First-principles data

hydroxylated ZrO₂(1̄11) in the monoclinic phase, with 4.5 bridging OH/nm², reaction C6H6N* + H2 → aniline + H* at a full inhibitor layer of aniline (bound by aniline + OH* → C6H6N* + H2O; 2.3 per nm²), 1.33 nm² cell, gas at 10 Pa / transition-state theory on HSE06-D3(BJ)//r2SCAN+rVV10 (remark: r2SCAN+rVV10 missed its lab check on layers' densities and losses; with estimated vibrations) / log10(net TOF / s⁻¹) at 150 °C, without competing reactions -14.7 / log10(net TOF / s⁻¹) at 250 °C, without competing reactions -10.4 / log10(net TOF / s⁻¹) at 350 °C, without competing reactions -7.6 / log10(net TOF / s⁻¹) at 450 °C, without competing reactions -5.5
bare Mo(110), reaction [O]* + Mo(CO)6 → [O]Mo(CO)5* + CO at a full inhibitor layer of pivalic acid (bound by tBuCOOH → C5H9O* + O* + ½ H2; 2.6 per nm²), 1.54 nm² cell, gas at 10 Pa / transition-state theory on rev-vdW-DF2//r2SCAN+rVV10 (remark: not checked against measurements; no saddle was found; the product can fall back, so it assumes a further step that takes 1 s; the products lie above the transition state; with estimated vibrations) / log10(net TOF / s⁻¹) at 150 °C, without competing reactions -25.4 / log10(net TOF / s⁻¹) at 250 °C, without competing reactions -20.1 / log10(net TOF / s⁻¹) at 350 °C, without competing reactions -16.5
a-Si₃N₄ with 4.3 NH₂/nm² and 4.3 NH/nm², reaction N-H* + Mo(MeCp)(CO)2(NO) → N-Mo(CO)2(NO)* + MeCpH (Mo(MeCp)(CO)2(NO) = dicarbonyl(methylcyclopentadienyl)(nitrosyl)molybdenum) at a full inhibitor layer of acetic acid (bound by AcOH + NH2* → C2H3O2* + NH3; 4.3 per nm²), 1.16 nm² cell, gas at 10 Pa / transition-state theory on r2SCAN+rVV10 (remark: not checked against measurements; its edge-sharing tetrahedra may be unusually reactive; one patch of a glass that a learned potential made; the slab has a lower form; with estimated vibrations) / log10(net TOF / s⁻¹) at 150 °C, without competing reactions -23.2 / log10(net TOF / s⁻¹) at 250 °C, without competing reactions -19.2 / log10(net TOF / s⁻¹) at 350 °C, without competing reactions -16.5
bare Ru(0001), reaction Ru(dmbd)(CO)3 → C9H9O3Ru* + H* (by C-H scission; Ru(dmbd)(CO)3 = tricarbonyl(2,3-dimethylbutadiene)ruthenium) at a full inhibitor layer of butylphosphonic acid (bound by BuPO3H2 → PC4H10O3* + ½ H2; 5.7 per nm²), less one molecule per cell,, 1.57 nm² cell, gas at 10 Pa / transition-state theory on r2SCAN+rVV10 (remark: not checked against measurements; from a constrained structure, not a true saddle; the final products' energy is unknown; the reference layer relaxed to a lower form; with estimated vibrations) / log10(net TOF / s⁻¹) at 150 °C, without competing reactions -40.5 / log10(net TOF / s⁻¹) at 250 °C, without competing reactions -33.3 / log10(net TOF / s⁻¹) at 350 °C, without competing reactions -28.4
a-SiO₂ with a surface OH coverage of 4.1 per nm², reaction O-H* + Hf(OtBu)4 → O-Hf(OtBu)3* + tBuOH (Hf(OtBu)4 = tetrakis(tert-butoxo)hafnium) at a full inhibitor layer of bis(dimethylamino)dimethylsilane (bound by SiMe2(NMe2)2 + H* → SiC4H12N* + C2H7N; 2.1 per nm²), less one molecule per cell,, 1.45 nm² cell, gas at 10 Pa / transition-state theory on r2SCAN+rVV10 (remark: not checked against measurements; crowded by its periodic images; one patch of a glass that a learned potential made; the reference layer relaxed to a lower form; the slab has a lower form; with estimated vibrations) / log10(net TOF / s⁻¹) at 150 °C, without competing reactions 0.1 / log10(net TOF / s⁻¹) at 250 °C, without competing reactions -1.0 / log10(net TOF / s⁻¹) at 350 °C, without competing reactions -1.7
bare copper(111), reaction C4H10N* → C4H9N + H* at a full inhibitor layer of butylamine (bound by BuNH2 → C4H10N* + ½ H2; 6.1 per nm²), 1.48 nm² cell / transition-state theory on optB88-vdW//r2SCAN+rVV10 (remark: r2SCAN+rVV10 missed its lab check on layers' densities and losses) / log10(net TOF / s⁻¹) at 150 °C, without competing reactions 1.1 / log10(net TOF / s⁻¹) at 250 °C, without competing reactions 3.5 / log10(net TOF / s⁻¹) at 350 °C, without competing reactions 5.1 / log10(net TOF / s⁻¹) at 450 °C, without competing reactions 6.2
H-passivated Si(100)-2×1 with each dimer atom bonded to one H, reaction Si-H* + Hf(MeCp)2Me(OMe) → Si-Me* + HfH(MeCp)2(OMe) (Hf(MeCp)2Me(OMe) = methoxo(methyl)bis(methylcyclopentadienyl)hafnium), 1.18 nm² cell, gas at 10 Pa / transition-state theory on r2SCAN+rVV10 (remark: this method missed its lab check on sticking probabilities; with estimated vibrations) / log10(net TOF / s⁻¹) at 150 °C, without competing reactions -12.7 / log10(net TOF / s⁻¹) at 250 °C, without competing reactions -10.9 / log10(net TOF / s⁻¹) at 350 °C, without competing reactions -9.6 / log10(net TOF / s⁻¹) at 450 °C, without competing reactions -8.6
bare tungsten(110), reaction MoO2(acac)2 → MoO(acac)2* + O* (MoO2(acac)2 = bis(acetylacetonato)dioxomolybdenum), 1.48 nm² cell, gas at 10 Pa / transition-state theory on r2SCAN+rVV10 (remark: this method missed its lab check on sticking probabilities; a higher saddle may lie on the way; a structure isn't fully relaxed; other bonds change too; the adsorbed molecule has a nearly broken bond; the saddle may be that of another motion; with estimated vibrations) / log10(net TOF / s⁻¹) at 150 °C, without competing reactions 4.2 / log10(net TOF / s⁻¹) at 250 °C, without competing reactions 4.1 / log10(net TOF / s⁻¹) at 350 °C, without competing reactions 4.1 / log10(net TOF / s⁻¹) at 450 °C, without competing reactions 4.0
a-Ta₂O₅ with a surface OH coverage of 4.7 per nm², reaction O-H* + MoO2Br2 → O-MoOBr2(OH)*, 1.27 nm² cell, gas at 10 Pa / transition-state theory on optB88-vdW//r2SCAN+rVV10 (remark: r2SCAN+rVV10 missed its lab check on sticking probabilities; a higher saddle may lie on the way; includes a surface proton's move; one patch of a glass that a learned potential made; other bonds change too; the product can fall back, so it assumes a further step that takes 1 s; the slab has a lower form; with estimated vibrations) / log10(net TOF / s⁻¹) at 150 °C, without competing reactions 0.4 / log10(net TOF / s⁻¹) at 250 °C, without competing reactions -0.8 / log10(net TOF / s⁻¹) at 350 °C, without competing reactions -2.9 / log10(net TOF / s⁻¹) at 450 °C, without competing reactions -4.5
bare Pt(111), reaction MoCp2H2 → C10H11Mo* + H* (by C-H scission; MoCp2H2 = bis(cyclopentadienyl)dihydridomolybdenum), 1.07 nm² cell, gas at 10 Pa / transition-state theory on r2SCAN+rVV10 (remark: this method missed its lab check on sticking probabilities; assumes that the H is carried off; its electronic state is in doubt; the adsorbed molecule has a nearly broken bond; with estimated vibrations) / log10(net TOF / s⁻¹) at 150 °C, without competing reactions 3.9 / log10(net TOF / s⁻¹) at 250 °C, without competing reactions 4.2 / log10(net TOF / s⁻¹) at 350 °C, without competing reactions 4.1 / log10(net TOF / s⁻¹) at 450 °C, without competing reactions 4.1
bare TiN(100) surface, reaction Ru(chd)(CO)3 → C9H7O3Ru* + H* (by C-H scission, on the surface's metal atoms; Ru(chd)(CO)3 = tricarbonyl(1,3-cyclohexadiene)ruthenium) at a full inhibitor layer of acetic acid (bound by AcOH → C2H3O2* + ½ H2; 5.6 per nm²), 1.78 nm² cell, gas at 10 Pa / transition-state theory on rev-vdW-DF2//r2SCAN+rVV10 (remark: not checked against measurements; from a constrained structure, not a true saddle; its electronic state is in doubt; the final products' energy is unknown; with estimated vibrations) / log10(net TOF / s⁻¹) at 150 °C, without competing reactions -45.7 / log10(net TOF / s⁻¹) at 250 °C, without competing reactions -37.4 / log10(net TOF / s⁻¹) at 350 °C, without competing reactions -31.6
a-HfO₂ with a surface OH coverage of 6.7 per nm², reaction Ru(tmm)(CO)3 → Ru(tmm)(CO)2* + CO (Ru(tmm)(CO)3 = tricarbonyl(trimethylenemethane)ruthenium) at a full inhibitor layer of acetylacetone (enol) (bound by Hacac + OH* → C5H7O2* + H2O; 3.3 per nm²), less one molecule per cell,, 1.19 nm² cell, gas at 10 Pa / transition-state theory on HSE06-D3(BJ)//r2SCAN+rVV10 (remark: not checked against measurements; from a constrained structure, not a true saddle; one patch of a glass that a learned potential made; with estimated vibrations) / log10(net TOF / s⁻¹) at 150 °C, without competing reactions -23.2 / log10(net TOF / s⁻¹) at 250 °C, without competing reactions -18.9 / log10(net TOF / s⁻¹) at 350 °C, without competing reactions -15.9
amorphous Al2O3 with 7.2 OH per nm², reaction O-H* + AlMe2(OiPr) → O-AlMe(OiPr)* + CH4 (AlMe2(OiPr) = isopropoxodimethylaluminium) at a full inhibitor layer of (dimethylamino)trimethylsilane (bound by SiMe3(NMe2) + H* → SiC3H9* + C2H7N; 2.7 per nm²), 1.11 nm² cell, gas at 10 Pa / transition-state theory on HSE06-D3(BJ)//r2SCAN+rVV10 (remark: not checked against measurements; one patch of a glass that a learned potential made; the slab has a lower form; with estimated vibrations) / log10(net TOF / s⁻¹) at 150 °C, without competing reactions -6.8 / log10(net TOF / s⁻¹) at 250 °C, without competing reactions -6.7 / log10(net TOF / s⁻¹) at 350 °C, without competing reactions -6.5
amorphous TiO2 with 4.1 OH per nm², reaction butanal → butanal* (bound by its C and its O), 1.46 nm² cell, gas at 10 Pa / transition-state theory on rev-vdW-DF2//r2SCAN+rVV10 (remark: this method missed its lab check on sticking probabilities; one patch of a glass that a learned potential made; the product can fall back, so it assumes a further step that takes 1 s; with estimated vibrations) / log10(net TOF / s⁻¹) at 150 °C, without competing reactions -8.0 / log10(net TOF / s⁻¹) at 250 °C, without competing reactions -9.2 / log10(net TOF / s⁻¹) at 350 °C, without competing reactions -10.1 / log10(net TOF / s⁻¹) at 450 °C, without competing reactions -10.6
bare TiC(100) surface, reaction MoF6 → MoF4* + F* + F* (in which further bonds part too), 1.21 nm² cell, gas at 10 Pa / transition-state theory on optB88-vdW//r2SCAN+rVV10 (remark: r2SCAN+rVV10 missed its lab check on sticking probabilities; a lower path may exist; other bonds change too; the saddle covers only part of the step; the saddle may be that of another motion) / log10(net TOF / s⁻¹) at 150 °C, without competing reactions 4.2 / log10(net TOF / s⁻¹) at 250 °C, without competing reactions 4.2 / log10(net TOF / s⁻¹) at 350 °C, without competing reactions 4.2 / log10(net TOF / s⁻¹) at 450 °C, without competing reactions 4.1
H-passivated Ge(100)-2×1 with each dimer atom bonded to one H, reaction Ge-H* + Ge2H6 → Ge-GeH2(GeH3)* + H2, 1.28 nm² cell, gas at 10 Pa / transition-state theory on rev-vdW-DF2//r2SCAN+rVV10 (remark: this method missed its lab check on sticking probabilities; a lower path may exist) / log10(net TOF / s⁻¹) at 150 °C, without competing reactions -13.5 / log10(net TOF / s⁻¹) at 250 °C, without competing reactions -10.8 / log10(net TOF / s⁻¹) at 350 °C, without competing reactions -9.0 / log10(net TOF / s⁻¹) at 450 °C, without competing reactions -7.6
amorphous WO3 with 4.1 OH per nm² (a model of tungsten's native oxide), reaction O-H* + Ru(EtCp)2 → O-Ru(EtCp)* + EtCpH (Ru(EtCp)2 = bis(ethylcyclopentadienyl)ruthenium) at a full inhibitor layer of trimethoxy(propyl)silane (bound by Si(nPr)(OMe)3 + H* → SiC5H13O2* + CH4O; 2.0 per nm²), 1.46 nm² cell, gas at 10 Pa / transition-state theory on HSE06-D3(BJ)//r2SCAN+rVV10 (remark: not checked against measurements; a surface atom is drawn up, over an unknown barrier; no saddle was found; one patch of a glass that a learned potential made; the products lie above the transition state; with estimated vibrations) / log10(net TOF / s⁻¹) at 150 °C, without competing reactions -30.0 / log10(net TOF / s⁻¹) at 250 °C, without competing reactions -24.5 / log10(net TOF / s⁻¹) at 350 °C, without competing reactions -20.8
bare cobalt(0001), reaction [C2H3O2]* + MoCl5 → Cl* + [C2H3O2]MoCl4* at a full inhibitor layer of acetic acid (bound by AcOH → C2H3O2* + ½ H2; 6.8 per nm²), 1.47 nm² cell, gas at 10 Pa / transition-state theory on r2SCAN+rVV10 (remark: not checked against measurements; a chelated product may be lower; a product has no bond to the surface, and might desorb; an unconfirmed saddle; each molecule is taken to wait as the bound ion; the adsorbed precursor is ionized, so this holds only at about one per cell; the product can fall back, so it assumes a further step that takes 1 s; with estimated vibrations) / log10(net TOF / s⁻¹) at 250 °C, without competing reactions -5.9 / log10(net TOF / s⁻¹) at 400 °C, without competing reactions -2.5 / log10(net TOF / s⁻¹) at 550 °C, without competing reactions -3.5
a-InGaZnO₄ with a surface OH coverage of 6.9 per nm², reaction MoO2Cl2 → MoO2Cl* + Cl* at a full inhibitor layer of aniline (bound by aniline + OH* → C6H6N* + H2O; 4.3 per nm²), less one molecule per cell,, 1.16 nm² cell, gas at 10 Pa / transition-state theory on optB88-vdW//r2SCAN+rVV10 (remark: not checked against measurements; one patch of a glass that a learned potential made; the product can fall back, so it assumes a further step that takes 1 s; the slab has a lower form; with estimated vibrations) / log10(net TOF / s⁻¹) at 250 °C, without competing reactions -8.2 / log10(net TOF / s⁻¹) at 400 °C, without competing reactions -9.3 / log10(net TOF / s⁻¹) at 550 °C, without competing reactions -10.0
disordered RuO₂ layer on Ru(0001), with 3.8 OH per nm² (a model of ruthenium's native oxide), reaction HfCl4 → HfCl3* + Cl*, 1.57 nm² cell, gas at 10 Pa / transition-state theory on optB88-vdW//r2SCAN+rVV10 (remark: r2SCAN+rVV10 missed its lab check on sticking probabilities; a structure isn't fully relaxed; from a constrained structure, not a true saddle; includes a change of the surface's moments; its electronic state is in doubt; one patch of a glass that a learned potential made; the product can fall back, so it assumes a further step that takes 1 s; with estimated vibrations) / log10(net TOF / s⁻¹) at 150 °C, without competing reactions 3.2 / log10(net TOF / s⁻¹) at 250 °C, without competing reactions 2.4 / log10(net TOF / s⁻¹) at 350 °C, without competing reactions 1.8 / log10(net TOF / s⁻¹) at 450 °C, without competing reactions 0.5